| Crystal | Space group | System | Functional | Remark | Result |
|---|---|---|---|---|---|
| an adlayer of MeCp on Ir(100) | - | 1.19 nm² cell | rev-vdW-DF2 | - | work function of the adsorbate-covered surface at 3.4 per nm² 3.67 eV; q_Bader per adsorbate (average, 3.4 nm⁻²) -0.34 e |
| amorphous In-Ga-Zn oxide (In:Ga:Zn = 3:1:1) | - | O atom (bonded to 1 In, 1 Ga and 2 Zn; 3.28 Å from the defect) at an O vacancy (charge 0; the missing O was bonded to 2 In and 2 Zn; nearest metals In at 1.6 Å, In at 1.8 Å, Zn at 2.3 Å, Zn at 2.5 Å and Zn at 3.2 Å) | HSE06 on r²SCAN geometries | such values missed their lab check; a learned potential made the glass; includes a lasting rearrangement of the glass | electric quadrupole coupling constant C_Q of the O-17 nucleus -2.13 MHz |
| α-quartz SiO2(0001) with 9.7 geminal silanols per nm² | - | band of the O-H stretch of weakly hydrogen-bonded OH bonded to Si (one mode per cell) at the reacting site after the step O-H* + HfCl4 → O-HfCl3* + HCl, 1.4 nm² cell | PBEsol | the product may have lower forms | average bond length for the stretching mode 0.978 angstrom |
| vertical stack of monolayer WS2 (top) and polar monolayer CuGaP2Se6 (bottom) | - | 2×2 on 1×1 cells, the polar layer strained to fit, as the polar layer's dipole switches from away from WS2 to toward it | optB86b-vdW | not checked against measurements; sensitive to the choice of valence shells | total-energy change per area, ΔE_tot/A -1.61 meV Å⁻² |
| the reaction SiHCH3* → CH3* + SiH* on Si/Ti-terminated Ti5Si3(0001) | - | - | rev-vdW-DF2 | not checked against measurements; the program warned about an electronic state | reaction energy with each species adsorbed separately -0.51 eV |
| Mo2N | I41/amd, tetragonal | Ge replacing Mo (Ge_Mo) | RPBE on r²SCAN geometries | not checked against measurements; the host's order may not be its lowest; the perfect host can distort, which makes this less sure; may not be converged with the cell's size | heat of solution of germanium (references: bulk Ge and bulk Mo) 1.21 eV |
| amorphous In-Ga-Zn oxide (In:Ga:Zn = 1:1:4) | - | O atom (bonded to 1 Ga and 3 Zn; 3.70 Å from the defect) at interstitial H (charge -1; as a hydroxyl; nearest metals Zn at 2.5 Å, Zn at 2.7 Å, Zn at 2.8 Å, Zn at 2.8 Å and Ga at 3.0 Å) | r2SCAN | such values missed their lab check; a learned potential made the glass; metals trap two of the electrons, and in HSE06 such forms are almost never as stable as charge +1 | electric quadrupole coupling constant C_Q of the O-17 nucleus -2.68 MHz; η_Q 0.86 |
| non-crystalline In–Ga–Zn oxide with [In]:[Ga]:[Zn] = 1:2:1 | - | Ga atom (bonded to 4 O at 1.80 to 1.94 Å), defect-free, quenched sample 6 | HSE06 on r²SCAN geometries | such values missed their lab check; a learned potential made the glass | ⁷¹Ga NMR quadrupolar coupling parameter C_Q -22.5 MHz |
| monoclinic HfO2 | P21/c | Ca on Hf's site next to Ta on Hf's site, in its lowest form at each charge | HSE06 | the pair may not be bound; not checked against measurements | relaxation volume ΔV_rel of the -3 charge state, Fermi energy at the valence band edge 10.6 Å³; ΔV_rel (q = -3, E_F = E_C) 10.5 Å³ |
| SiH4 on Co/Si-terminated CoSi(100) with 3.4 preadsorbed CO per nm² | - | 1.17 nm² cell | optB88-vdW//rev-vdW-DF2 | the same calculation in rev-vdW-DF2 missed its lab check on clean surfaces; it may split as it lands | adsorption energy E_ads (negative = bound) -1.14 eV |
| atomic Ge on a single HfS2 sheet (1T polytype, isolated adatom) | - | - | rev-vdW-DF2 | not checked against measurements | E_ads (vs. isolated atom, negative = bound) -2.409 eV |
| non-crystalline TiSi2O6 | - | one Ne atom, at one cell's bottleneck, in a ring of 2 Ti, 4 Si and 6 O atoms, centred 1.91 Å from the nearest atom of the undisturbed glass, closest contact Ne to O 2.45 Å | r²SCAN+rVV10 | not checked against measurements; a learned potential made the glass | percolation barrier for permeation through the glass, measured from the free gas 0.34 eV; ΔZPE (permeation barrier) 0.03 eV |
| polar orthorhombic (Pca21) ZrO2 with Sc on 3.12% of the cation sites and V on 3.12% of the cation sites | - | stress-free, one quasi-random Zr30ScVO64 cell, uniform polarization reversal with oxygen crossing the cation planes, through Pbcm | r²SCAN+rVV10 | not checked against measurements | energy barrier for polarization reversal 124.9 meV per formula unit; energy of the switched state referenced to the as-built state, dopants staying on the same sites -1.0 meV per formula unit; c-axis spontaneous polarization, half the polarization change on switching 71.2 μC/cm2 |
| gaseous InCl2(hfac) | - | name: dichloro(hexafluoroacetylacetonato)indium | G0W0@ωB97X-D3(BJ)//ωB97X-D3(BJ) | not checked against measurements | electron binding energy of occupied level 32, numbered downward from the highest with degenerate levels taken together 38.8 eV |
| reaction chd* → cyclo[CH2CHCHCHCHCH]* + H* on Ru(0001) precovered with 2.5 acac per nm² | - | 1.59 nm² cell, acac: acetylacetonate, chd: 1,3-cyclohexadiene | r²SCAN+rVV10//rev-vdW-DF2 | the same calculation in rev-vdW-DF2 missed its lab check on clean surfaces' barriers; the clean surface's cell may differ in width | ΔΔE_TS (covered − clean, each vs. gas phase) 1.33 eV |
| wurtzite GaN | P63mc | Cr on Ga's site, neutral, 3 unpaired electrons | r2SCAN | - | Cr displacement from the ideal lattice site 0.07 angstrom |